Computed values

According to r2SCAN meta-GGA, a substitutional Mo impurity at the Ti site (Mo_Ti) in C6Ti2V3Zr [No. 12] (1 out of 4) has a length of lattice vector a of 15.80 Å, a cell parameter along the b axis of 3.047 Å, a c of 5.276 Å, a mean dopant-site bond length (CN = 6) of 2.179 Å and a change in cell volume per atom of 0.133 %.
At the r2SCAN meta-GGA level, HfNiGa [P-62m] shows a length of lattice vector a of 6.816 Å, a c of 3.374 Å, a mass per unit volume of 11.26 g/cc, an avg. NN distance rNN of 2.549 Å and an average nearest-neighbor distance around Hf (CN = 11) of 2.810 Å.
According to r2SCAN meta-GGA, a substitutional Co impurity at the Cu site (Co_Cu) in Al4Cu2Fe [No. 139] (10% Co-doped) has a length of lattice vector a of 4.045 Å, a c of 11.65 Å, a mean dopant-site bond length (CN = 13) of 2.645 Å and a change in cell volume per atom of -0.677 %.
According to r2SCAN meta-GGA, a substitutional Cr impurity at the Ti site (Cr_Ti) in CaO4Ti2 [No. 63] (1 out of 12) has a length of lattice vector a of 3.077 Å, a cell parameter along the b axis of 9.698 Å, a c of 10.03 Å, a mean dopant-site bond length (CN = 6) of 2.023 Å and a change in cell volume per atom of 0.033 %.
At the r2SCAN meta-GGA level, a substitutional Sc impurity at the Hf site (Sc_Hf) in Ag3HfS4 [No. 215] (1 out of 4) shows a length of lattice vector a of 6.090 Å, a mean dopant-site bond length (CN = 4) of 2.410 Å and a change in cell volume per atom of -0.890 %.
At the r2SCAN meta-GGA level, Ni4P2Zr [No. 136] shows a length of lattice vector a of 6.891 Å and a c of 3.548 Å.
According to r2SCAN+rVV10, S3SeSnZr [No. 6] has a length of lattice vector a of 6.011 Å, a cell parameter along the b axis of 3.691 Å, a c of 6.467 Å, a mass per unit volume of 4.458 g/cc, an avg. NN distance rNN of 2.566 Å and an average nearest-neighbor distance around Sn (CN = 6) of 2.606 Å.
According to r2SCAN+D3(BJ), a substitutional S impurity at the Se site (S_Se) (site 3 of 7) in Nb2Se7TeW2 [No. 1] (1 out of 14) has a length of lattice vector a of 3.403 Å, a cell parameter along the b axis of 5.895 Å, a c of 13.46 Å, a mean dopant-site bond length (CN = 3) of 2.439 Å and a change in cell volume per atom of -0.707 %.
At the DFT (PBEsol) level, a substitutional Cu impurity at the Ni site (Cu_Ni) in Fe3NNi [No. 221] (1 out of 8) shows a length of lattice vector a of 3.689 Å, a mean dopant-site bond length (CN = 12) of 2.662 Å and a change in cell volume per atom of -0.849 %.
At the r2SCAN meta-GGA level, a substitutional Re impurity at the Ta site (Re_Ta) in A15 AuTa3 [No. 223] (1 out of 24) shows a length of lattice vector a of 5.199 Å, a mean dopant-site bond length (CN = 14) of 2.998 Å and a change in cell volume per atom of -0.653 %.
At the r2SCAN meta-GGA level, a substitutional Pb impurity at the Ag site (Pb_Ag) in AgAl7Ca2 [No. 99] (1 out of 4) shows a length of lattice vector a of 4.269 Å, a c of 11.52 Å, a mean dopant-site bond length (CN = 5) of 2.828 Å and a change in cell volume per atom of 1.976 %.
At the r2SCAN meta-GGA level, Te substituting for P in In4PAs2Sb [P1] (1 in 4) shows a length of lattice vector a of 4.413 Å, a cell parameter along the b axis of 7.596 Å, a c of 7.670 Å, a mean dopant-site bond length (CN = 4) of 2.932 Å and a change in cell volume per atom of 3.023 %.
At the r2SCAN meta-GGA level, BiHf2NaO6 [No. 12] shows a length of lattice vector a of 11.16 Å, a cell parameter along the b axis of 5.711 Å and a c of 5.609 Å.
According to r2SCAN meta-GGA, a substitutional W impurity at the Ta site (W_Ta) in As2Nb5P4Ta [No. 1] (1 out of 4) has a length of lattice vector a of 3.374 Å, a cell parameter along the b axis of 3.367 Å, a c of 17.48 Å, a mean dopant-site bond length (CN = 6) of 2.521 Å and a change in cell volume per atom of -0.360 %.
According to r2SCAN meta-GGA, a substitutional Zr impurity at the Bi site (Zr_Bi) in a sheet of Bi2S3Sb2Te3 (1 out of 4) has a length of lattice vector a of 4.134 Å, a cell parameter along the b axis of 7.047 Å, a geometric thickness (center to center of the outermost atoms) of 7.928 Å, a mean dopant-site bond length (CN = 6) of 2.723 Å and a relative change in area per atom of -1.427 %.
According to r2SCAN meta-GGA, a substitutional Mg impurity at the Sc site (Mg_Sc) (site 2 of 3) in Sc5Si6 [No. 10] (1 out of 20) has a length of lattice vector a of 3.699 Å, a cell parameter along the b axis of 3.941 Å, a c of 13.54 Å, a mean dopant-site bond length (CN = 7) of 2.814 Å and a change in cell volume per atom of 0.047 %.